When triclinic Ag2Mn3(P2O7)2 (P-1) is calculated with r2SCAN+U, the ΔE_f is -2.19 eV atom⁻¹.
We ran HSE on rhombohedral Cs3CI2 (R-3c) and found that its theoretical E_g (direct) is 3.23 eV.
We ran r2SCAN+U on triclinic Li5Fe7O3F13 (P1) and found that its shear elastic modulus is 25 GPa and its Young's modulus is 67 GPa.
We ran r²SCAN on monoclinic Fe7As16 (C2/m) and found that its net magnetic moment μ is 0.00 Bohr magnetons per atom.
We ran r²SCAN on tetragonal Ta5MoC4 (P4mm) and found that its volume is 12.4 Å³ per atom.
We ran r²SCAN on orthorhombic Mn3Pd (Immm) and found that its volume is 14.7 Å³ per atom.
When monoclinic SnIr2O7 (P2_1/c) is calculated with r2SCAN+rVV10, the volume is 11.0 Å³ per atom.
When TaCo2As3 (Pnma) is calculated with r2SCAN+rVV10, the net magnetic moment μ is 0.41 Bohr magnetons per atom.
When the (11-20) face of hexagonal BiPO4 (P3_121) is calculated with r²SCAN, the γ_surf is 0.68 J/m2.
When gamma-Mg2SiO4 is calculated with HSE, the theoretical band gap is 7.05 eV. In the lab, Mg2SiO4 (forsterite, olivine, Pnma) shows a band gap of 8.8 eV (approximate).
We ran r2SCAN+U on tetragonal MgCo2O3 (I4/mmm) and found that its net magnetic moment μ is 0.00 Bohr magnetons per atom.
We ran r2SCAN+rVV10 on orthorhombic AgNbSiS4 (Amm2) and found that its net magnetic moment μ is 0.00 Bohr magnetons per atom.